First-principles data

According to r²SCAN on HSE06 geometries, substitutional N on the O site in cubic yttrium oxide (Ia-3, No. 206) (charge +2, spin 1/2, about C1 symmetry, nucleus: O with 4 Y at 2.19 to 2.35 Å, 4.61 Å from the atom with the most spin) (remark: in a test radical the isotropic part was over 25% off the all-electron value) has an isotropic ¹⁷O hyperfine coupling a of -2.84 MHz and an axial ¹⁷O hyperfine coupling b (A∥ = a + 2b) of -1.55 MHz.
At the RPBE//rev-vdW-DF2 level, the CH$_3$CH$_2$O/Ni(111) adsorption system (remark: the same calculation in rev-vdW-DF2 missed its lab check) shows a formation energy (against CH4(g), H2O(g) and H2(g)) of 2.03 eV.
According to DD-PBE0, interstitial O in a-InGaZnO$_4$ cooled at a rate of 270 K ps⁻¹ (at a site where it rests at charge 0 as a peroxide ion, with O bonded to Zn at 1.91 Å, Zn at 1.98 Å, and O bonded to Ga at 1.91 Å, Zn at 2.16 Å, Fermi level at the conduction band minimum, against ½O2) (remark: a learned potential made the glass; not checked against measurements, and a related check on crystals missed; one site in one model) has a formation energy (charge 0) of 0.59 eV and a formation energy (charge -2) of -2.36 eV.
According to r²SCAN with HSE06 band edges, substitutional Cu on the Al site in CuAu-I Ga$_{0.5}$Al$_{0.5}$As (an ordered alloy, in the growth that favours it most, with chemical potentials relative to the elements of 0 eV for Cu and -1.24 eV for Al) (remark: not checked against measurements) has a formation energy with Fermi level at valence band top (charge 0) of 1.64 eV, a formation energy with Fermi level at valence band top (charge -1) of 1.76 eV, a formation energy with Fermi level at valence band top (charge -2) of 2.79 eV and a formation energy with Fermi level in mid gap of 0.84 eV.
According to r²SCAN+rVV10, polar orthorhombic (Pca21) Hf$_{0.5}$Zr$_{0.5}$O$_2$ with Ga on 12.5% of the cation sites and Ta on 12.5% of the cation sites (stress-free, one quasi-random Hf12Zr12Ga4Ta4O64 cell) has a density of 8.289 g/cm³ and an effective polar phonon frequency of 288 cm-1.
According to rev-vdW-DF2, the band of the twist of NH2 bonded to two Si (one mode per cell) at the reacting site after the step N-MoCl4* + NH3 → N-MoCl3(NH2)* + HCl (earlier: MoCl5 binds at N-H and loses Cl as HCl; one surface proton had also moved) on β-Si$_3$N$_4$(0001) with NH$_2$ and NH coverages of 6.0 and 6.0 nm⁻² (1.5 nm² cell) (remark: such values missed their lab check in r2SCAN+rVV10; the product may have lower forms) has a harmonic wavenumber of 1131 cm-1.
According to HSE06 ΔSCF on r²SCAN+rVV10 geometries, the clean Cu$_2$O(111) surface (remark: its lab check passed, but had no case like this; another termination may be more stable; the surface is metastable, as it has a lower form) has a core-level O 1s binding energy (interior line, about 4 Å deep, from the vacuum level, calibrated to one measured line) of 535.67 eV.
At the HSE06 (partly with r²SCAN force constants) + T-matrix and Boltzmann transport level, a vacancy on Ga's site in β-Ga2O3 (C2/m) (tetrahedral Ga site, charge -3, no free-carrier scattering, 1e20 defects/cm³, 300 K, relaxation-time approximation) (remark: the same calculation in r2SCAN missed its lab check on dopants that give free carriers; the defect's scattering is probably a little low; the change in the bonds probably reaches beyond the atoms calculated; a lower structure may have been missed; this charge state may not be the stable one) shows a phonon frequency (below which 50% of the heat is carried) of 1.9 THz and a phonon mean free path (below which 50% of the heat is carried) of 70 nm.
At the r²SCAN+rVV10 level, HfO$_2$ in the tetragonal P42/nmc structure with Ba replacing 3.12% of the cations, charge-balanced by vacancies on 1.56% of the O sites (clamped to the polar phase's (111) plane at 0% biaxial strain, in its own lowest orientation, one quasi-random Hf31BaO63 cell) (remark: the tetragonal cell is distorted, and is tetragonal only on average) shows a density of 10.442 g/cm³ and an effective polar phonon frequency of 252 cm-1.
According to transition-state theory on optB88-vdW//r²SCAN+rVV10, tetrakis(dimethylamido)molybdenum adsorbed on a full inhibitor layer of acetylacetone (enol) (bound by Hacac → C5H7O2* + ½ H2; 3.4 per nm²), less one molecule per cell, on clean TiN(100) surface (1.78 nm² cell) (remark: not checked against measurements; with estimated vibrations) has a log10 of the rate constant of molecular desorption in s⁻¹ (150 °C) of 10.1, a log10 of the rate constant of molecular desorption in s⁻¹ (250 °C) of 11.7 and a log10 of the rate constant of molecular desorption in s⁻¹ (350 °C) of 12.8.
At the ωB97M-V/C-PCM//B3LYP-D4 level, hydrolysis of the Si–N bond in the silicon nitride cluster model Si(NHSiH$_3$)(OH)$_2$-NHSiH$_3$ by water in aqueous solution (3 further explicit waters, in pure water, an alternative to the lowest path found, associative path) (remark: this method missed its lab check; ωB97M-V's Si-N barriers are far below those from measured etch rates) shows a Gibbs energy barrier at 25 °C (largest rise from the reactants or any minimum reached first) of 106.0 kJ/mol.
According to a collision-limit estimate on r²SCAN-D4//PBE0-D3(BJ), the gas-phase reaction SnH3Cl → SnH2Cl + H (remark: not checked against measurements) has a log10 of an upper bound on the high-pressure rate constant in s⁻¹ (200 °C) of -15.8, a log10 of an upper bound on the high-pressure rate constant in s⁻¹ (300 °C) of -10.0 and a log10 of an upper bound on the high-pressure rate constant in s⁻¹ (400 °C) of -6.0.
According to r²SCAN+rVV10, a free-standing (111) film of 5 cation layers cut from monoclinic (P21/c) HfO2 (with 1 HCl taken up on each face per 49 Å² cell) (remark: not checked against measurements) has a surface stress along the cell's 7.26 Å edge (positive if tensile) of 4.30 N/m, a surface stress perpendicular to the cell's 7.26 Å edge (positive if tensile) of 0.96 N/m and a magnitude of the shear surface stress along the cell's 7.26 Å edge of 1.07 N/m.
According to RPBE-D3(0) on r²SCAN+rVV10 geometries, one CH4 molecule on free-standing monolayer h-BN with a ten-atom hole (two fused rings) whose 8 rim atoms each carry one H (the relaxed defect's two sides differ, and one is called the upper) (remark: r2SCAN+rVV10 missed its lab check on the few such cases measured; partly strain, at r2SCAN+rVV10's lattice constant) has an energy relative to the free gas (at the transition state for passing through) of 0.070 eV and a barrier to pass through the sheet from its physisorption well on the upper side of 0.28 eV.
At the PBEsol (partly with r²SCAN force constants) + T-matrix and Boltzmann transport level, substitutional S on the O site in wurtzite zinc oxide (neutral, 1e20 defects/cm³) (remark: the same calculation in r2SCAN missed its lab check; the longest shear waves are probably too slow) shows a mean phonon-defect scattering rate (0.5 THz) of 0.0085 ns⁻¹ and a mean phonon-defect scattering rate (1 THz) of 0.18 ns⁻¹.
At the r²SCAN+rVV10 level, the reaction HfCp(NMe2)3 → Hf(C5H5)(NMe2)2* + NMe2* (HfCp(NMe2)3 = (cyclopentadienyl)tris(dimethylamido)hafnium) at a full inhibitor layer of bis(dimethylamino)dimethylsilane (bound by SiMe2(NMe2)2 → SiC6H17N2* + ½ H2; 1.9 per nm²) on clean Ru(0001) (1.57 nm² cell) (remark: an unconfirmed saddle; the inhibitors move aside, over an unknown barrier) shows a Bader charge of the reacting Ru atom at the transition state of 0.15 e, a Bader charge of the reacting Hf atom at the transition state of 2.22 e and a Bader charge of the reacting N atom at the transition state of -1.10 e.
According to r²SCAN on r²SCAN+rVV10 geometries, intact adsorbed ethylenediamine on clean Cu(111) (coverage 1.14 per nm²) has a work function with the adsorbate of 3.03 eV.
According to harmonic transition-state theory on rev-vdW-DF2, Al/Ni-terminated NiAl(110): Al(Me-amd)(CH$_3$)* -> Al(CH$_3$)* + Me-amd* (Me-amd: N,N'-dimethylacetamidinate) (remark: this method missed its lab check on barriers; DFT didn't follow the whole path) has a log10 of the forward rate constant in s⁻¹ (200 °C) of 5.5, a log10 of the forward rate constant in s⁻¹ (300 °C) of 6.6, a log10 of the forward rate constant in s⁻¹ (400 °C) of 7.3 and a log10 of the backward rate constant in s⁻¹ (300 °C, per site at unit coverages) of 9.7.
According to rev-vdW-DF2 on r²SCAN+rVV10 geometries, the reaction B-O + NH3 → B-NH2 + H-O of one molecule with one B-O bond in borophosphosilicate glass with three B and two P to 14 Si (modelled as Si28B6P4O75) (mean over 3 typical bonds) (remark: the same calculation in r2SCAN+rVV10 missed its lab check on reaction energies; the glass is a bond-switching model) has a reaction energy (from the free gas and the empty glass, negative if favourable) of 0.20 eV.
At the r²SCAN-D4//ωB97X-D3(BJ) level, the gas-phase dissociative ionization e⁻ + InMe2Et → InMeEt⁺ + CH3 + 2 e⁻ (remark: not checked against measurements) shows a thermochemical threshold energy at 0 K of 8.21 eV.
According to HSE06, a vacancy of As beside a vacancy of As in free-standing monolayer arsenene (buckled honeycomb) has a most stable charge with Fermi level in mid gap of 0.00 e, a highest stable charge of 0.00 e and a lowest stable charge of -1 e.
According to B2GP-PLYP-D3(BJ)//ωB97X-D3(BJ), the gas-phase dissociative ionization e⁻ + SiI(OMe)3 → SiI(OMe)2 + OCH3⁺ (rearranged) + 2 e⁻ (remark: not checked against measurements) has a thermochemical threshold energy at 0 K of 12.26 eV.
According to r²SCAN-D4/SMD//B3LYP-D4 with no outer waters, the aqueous conversion of [Zn(C6H4O2)(H2O)4] (octahedral, singlet, ligand bound by 2 phenolic O) to [Zn(C6H5O2)(OH)(H2O)2] (trigonal bipyramidal, singlet, ligand bound by 1 phenolic O and 1 phenolic OH, protonated at coordinated phenolic O) (balanced by liquid water; ligand, in any protonation state: catecholate) (remark: not checked against measurements) has a standard Gibbs energy change at 25 °C of 11.8 kJ/mol.
At the ωB97M(2) with measured sublimation enthalpies level, the net ALD reaction MoCl$_5$(g) + 5/4 N$_2$H$_4$(g) → Mo(s) + 5 HCl(g) + 5/4 N$_2$(g) (remark: the same calculation in ωB97M-V missed its lab check) shows a reaction enthalpy at 298 K of -1.83 eV.
According to HSE06 ΔSCF on r²SCAN geometries, an O atom (neighbours Ga at 1.87 Å (which has 4 O), Ga at 1.99 Å (4 O), Zn at 2.06 Å (4 O), Zn at 2.12 Å (4 O); 2.55 Å from the defect) at an O vacancy holding one H (charge +1; as H on metal; the missing O was bonded to 2 In, 1 Ga and 1 Zn; nearest metals In at 2.1 Å, Zn at 2.2 Å, In at 2.2 Å, Ga at 2.5 Å and Zn at 3.0 Å) in a-InGaZnO (In:Ga:Zn = 2:1:1) (remark: not checked against measurements; a learned potential made the glass; without the cell's charged background, about 0.2 eV higher per unit of positive charge) has a core-level O 1s binding-energy shift (relative to its element's mean in the defect-free film) of 0.88 eV.
According to PBEsol on HSE06 geometries, Ge on Si's site in Si2N2O (Cmc21) (charge -1, spin 1/2, about C1 symmetry, nucleus: Si with 1 O at 1.64 Å and 3 N at 1.67 to 1.73 Å, 3.01 Å from the atom with the most spin) (remark: this charge is never the stable one; the isotropic part lacks core polarization) has an isotropic ²⁹Si hyperfine coupling a of 5.32 MHz and an axial ²⁹Si hyperfine coupling b (A∥ = a + 2b) of -1.23 MHz.
According to binary-encounter-Bethe (BEB) theory on Hartree-Fock orbitals with an ωB97M-V threshold, gaseous GaH2(SiMe3) (name: dihydrido(trimethylsilyl)gallium) (remark: not checked against measurements) has a peak total electron-impact ionization cross section of 16.0 Å² and an electron energy at the peak of the ionization cross section of 69 eV.
According to r²SCAN+rVV10//rev-vdW-DF2, an adlayer of atomic Br on Si-terminated Mo5Si3(110) (1.01 nm² cell) (remark: not checked against measurements; the surface itself rearranges) has a mean formation energy per adsorbate (9.9 per nm², against Br2(g)) of -1.38 eV.
At the r²SCAN+rVV10 level, the reaction Ru(CO)3(tmm·H)* + H2 → Ru(CO)2(tmm·H)(H2)* + CO on amorphous Al$_2$O$_3$ (7.2 OH per nm²) with Ru(tmm)(CO)$_3$ chemisorbed as O-Ru(CO)$_3$(tmm·H)* via H transfer from O-H* to the tmm ligand (1.11 nm² cell) (remark: one patch of a glass that a learned potential made; the precursor's own reaction is doubtful; the saddle covers only part of the step; the saddle may be that of another motion; the slab has a lower form) shows a Bader charge of the reacting Ru atom at the transition state of 0.98 e and a Bader charge of the reacting C atom at the transition state of 1.20 e.
At the r²SCAN+rVV10 level, Hf/h-BN (one Hf atom, pristine unsupported monolayer) (at the transition state for passing through) shows a deformation energy of the sheet of 14.16 eV.
According to r²SCAN-D4//ωB97X-D3(BJ), the gas-phase ion-pair formation e⁻ + CoI → Co⁺ + I⁻ + e⁻ (remark: not checked against measurements) has a thermochemical threshold energy at 0 K of 7.77 eV.
At the PBEsol on HSE06 geometries level, a vacancy of Ge next to a vacancy of Si in zinc-blende SiGe (F-43m) (an ordered alloy, charge -1, spin 1/2, about C1 symmetry, nucleus: Ge with 3 Si at 2.39 to 2.41 Å, with the most spin) (remark: the ground state is unsure; sensitive to the k-mesh; rough, as it's sensitive to the k-mesh; the isotropic part lacks core polarization) shows an isotropic ⁷³Ge hyperfine coupling a of -39.3 MHz and an axial ⁷³Ge hyperfine coupling b (A∥ = a + 2b) of -4.55 MHz.